DFT results

Task: estimate the r2SCAN+rVV10 result for the reaction B-O + H2O → B-OH + H-O of one molecule with one B-O bond in borophosphosilicate glass with three B and two P to 14 Si (modelled as Si28B6P4O75) (at one 1.38 Å bond picked as typical, with the attacked B bonded to 3 O, and the leaving O to 1 B and 1 P at an angle of 142° to the bond, at the transition state) (remark: the glass is a bond-switching model).
Answer: attacked-B Bader charge 2.43 e, Bader charge of the leaving oxygen -1.48 e, partial charge (Bader) on the molecule's O -1.40 e and Bader charge q(H) of the transferred atom 0.65 e

Q: What does r2SCAN+rVV10 give for the reaction B-N + H2 → B-H + H-N of one molecule with one B-N bond in amorphous SiBCN with 8 at.% H (Si$_{28}$B$_{24}$N$_{54}$C$_8$H$_{10}$ model) (at one 1.44 Å bond picked for a low product, with the attacked B bonded to 2 N and 1 C, and the leaving N to 1 H and 2 B at angles of 104° and 114° to the bond, at the transition state) (remark: the glass is a bond-switching model; a higher saddle may lie on the way)?
A: The attacked-B Bader charge is 2.09 e, the Bader charge of the leaving nitrogen is -1.84 e, the q$_{Bader}$(attacking H of the molecule) is -0.43 e and the Bader charge q(H) of the transferred atom is 0.31 e.